{"formula": "Y₃Ru₂In", "sg": "#123", "case": "Pb_In center, 1 out of 4", "xc": "r²SCAN", "substitution energy E_sub [eV]": 0.05}
{"formula": "Ba₃Mg₄La", "sg": "#123", "case": "Y_La center, 1 out of 4", "xc": "r²SCAN", "substitution energy E_sub [eV]": 0.07}
{"formula": "Pb₂ZrNbO₆", "sg": "#160", "case": "In_Pb center (site 1 of 2), 1 out of 8", "xc": "PBEsol", "substitution energy E_sub [eV]": -0.69}
{"formula": "Ca₄AsBiO", "sg": "#107", "case": "H_O center, 1 out of 5", "xc": "r²SCAN+D3(BJ)", "substitution energy E_sub [eV]": 6.03}
{"formula": "Ni₅Cu₃In₄", "sg": "#156", "case": "Au_Cu center (next to 5 In and 9 Ni), 1 out of 9", "xc": "HSE06", "substitution energy E_sub [eV]": 0.16}
{"formula": "ordered Ge₀.₁₂₅Si₀.₈₇₅", "sg": "#51", "case": "Ga_Si center (site 4 of 5), 1 out of 28", "xc": "PBEsol", "remark": "doubtful", "substitution energy E_sub [eV]": 0.62}
{"formula": "Li2Ba2ZrS5", "sg": "C2/m", "case": "Zn substituting for Li, 1 in 6", "xc": "HSE06", "remark": "doubtful: it includes the strain energy of another functional's geometry", "substitution energy E_sub [eV]": 1.29}
{"formula": "V₄CrMn₃", "sg": "#123", "case": "Nb_Cr center, 1 out of 4", "xc": "PBEsol", "substitution energy E_sub [eV]": 1.01}
{"formula": "Pt5Ni3Cu8", "sg": "C2/m", "case": "Au substituting for Pt (site 1 of 3), 1 in 15", "xc": "PET-OMat-S (machine-learned potential)", "substitution energy E_sub [eV]": 0.45}
{"formula": "La2CuGa4Al3", "sg": "C222", "case": "In substituting for Al (5-fold site), 1 in 9", "xc": "PET-OMat-S (machine-learned potential)", "substitution energy E_sub [eV]": 0.42}
{"formula": "In2GaAlTe4", "sg": "I-42m", "case": "Cd substituting for In, 1 in 8", "xc": "N12", "remark": "doubtful: it includes the strain energy of another functional's geometry", "substitution energy E_sub [eV]": 0.57}
{"formula": "L12 FePd₃", "case": "Mn_Pd center, 1 out of 24", "xc": "PBEsol", "substitution energy E_sub [eV]": 0.21}
{"formula": "AlB₂PAs₂", "sg": "#44", "case": "Si_As center, 1 out of 18", "xc": "AM05", "remark": "doubtful: it includes the strain energy of another functional's geometry", "substitution energy E_sub [eV]": 0.95}
{"formula": "LaPdCd", "sg": "P31m", "case": "Au substituting for Pd (next to 3 Cd and 6 La), 1 in 9", "xc": "r²SCAN", "substitution energy E_sub [eV]": -0.03}
{"formula": "chalcopyrite silver thioaluminate", "case": "Te_Al center, 1 out of 10", "xc": "WC", "remark": "doubtful: it includes the strain energy of another functional's geometry", "substitution energy E_sub [eV]": 4.56}
{"formula": "ZrPdSi", "sg": "#62", "case": "Cd_Pd center, 1 out of 8", "xc": "PBEsol", "substitution energy E_sub [eV]": 2.25}
{"formula": "HfTi₄C₂N₃", "sg": "#160", "case": "Sn_Ti center (site 3 of 4), 1 out of 16", "xc": "r²SCAN", "substitution energy E_sub [eV]": 6.42}
{"formula": "Pt₃In₈Ga", "sg": "#221", "case": "Ni_Pt center, 1 out of 6", "xc": "r²SCAN", "substitution energy E_sub [eV]": 1.32}
{"formula": "Ba₃Cu₄P₄", "sg": "#164", "case": "B_P center (3-fold site), 1 out of 12", "xc": "r²SCAN", "substitution energy E_sub [eV]": 4.10}
{"formula": "distrontium stannate", "sg": "#64", "case": "Cd_Sr center, 1 out of 8", "xc": "SevenNet-l3i5 (machine-learned potential)", "substitution energy E_sub [eV]": 4.10}
{"formula": "SnSi₅Ge₆", "sg": "#3", "case": "Sb_Ge center (next to 3 Si and 1 Sn), 1 out of 12", "xc": "LDA+SOC", "remark": "doubtful: it includes the strain energy of another functional's geometry", "substitution energy E_sub [eV]": 0.86}
{"formula": "vanadium(II) selenide", "sg": "#63", "case": "Co_V center, 1 out of 16", "xc": "r²SCAN", "substitution energy E_sub [eV]": 1.65}
{"formula": "CuAu-ordered copper aluminum selenide", "sg": "#115", "case": "Pb_Cu center, 1 out of 8", "xc": "r²SCAN+D3(BJ)", "substitution energy E_sub [eV]": 1.84}
{"formula": "teepleite (Na₂H₄BO₄Cl)", "case": "Te_Cl center, 1 out of 4", "xc": "HSE06", "remark": "doubtful: it includes the strain energy of another functional's geometry", "substitution energy E_sub [eV]": 4.23}
{"formula": "TiS2", "sg": "I41/amd", "case": "Au substituting for Ti, 1 in 8", "xc": "LDA", "remark": "doubtful: it includes the strain energy of another functional's geometry", "substitution energy E_sub [eV]": 5.37}
{"formula": "Cu₃NiTe₄", "sg": "#215", "case": "Br_Te center, 1 out of 16", "xc": "SG4", "remark": "doubtful: it includes the strain energy of another functional's geometry", "substitution energy E_sub [eV]": -0.54}
{"formula": "Ni5Al", "sg": "Cmmm", "case": "Ga substituting for Al, 1 in 6", "xc": "PBEsol", "substitution energy E_sub [eV]": 0.52}
{"formula": "HfZrB4", "sg": "P6/mmm", "case": "Ti substituting for Zr, 1 in 4", "xc": "r²SCAN+D3(BJ)-ATM", "substitution energy E_sub [eV]": 0.23}
{"formula": "chalcopyrite CuInS2", "sg": "I-42d", "case": "Fe substituting for In, 1 in 8", "xc": "SOGGA11", "remark": "doubtful: it includes the strain energy of another functional's geometry", "substitution energy E_sub [eV]": 0.56}
{"formula": "PuNiGa", "sg": "#157", "case": "Ca_Pu center, 1 out of 9", "xc": "PBEsol", "remark": "not the ground state", "substitution energy E_sub [eV]": 0.44}
{"formula": "AgTaCl6", "sg": "R-3", "case": "Au substituting for Ag, 1 in 4", "xc": "MACE-MPA-0 (machine-learned potential)", "substitution energy E_sub [eV]": 1.30}
{"formula": "In₃Ga₂As₂Sb₃", "sg": "#22", "case": "Cd_In center (next to 4 As), 1 out of 9", "xc": "HSE06", "remark": "doubtful: it includes the strain energy of another functional's geometry", "substitution energy E_sub [eV]": 0.84}